film of Pt(110) on orthorhombic CaSnO3(100), lattice match 2 / r2SCAN+rVV10 / shortest nearest-neighbor distance across the interface: 1.97 angstrom / dipole potential step across the interface: -0.186 eV
P-421c Pd4Se(001) on F-43m BeS(100) / r2SCAN+rVV10 with HSE06 band edges (remark: this method failed a lab check: a barrier's change between two metals on one substrate) / Schottky barrier height for electrons: 2.42 eV / Schottky barrier height for holes: 1.66 eV
film of SrF2(110) on rhombohedral BaTiO3(11-20) / r2SCAN+rVV10 / work of separation: 0.885 J/m² / shortest nearest-neighbor distance across the interface: 2.40 angstrom / dipole potential step across the interface: -1.40 eV
Ti3Ta5C4 (R3m) / r2SCAN / crystallographic density Dx: 11.19 g/cc / cohesive energy: 7.72 eV/atom / N(EF): 0.52 per eV per atom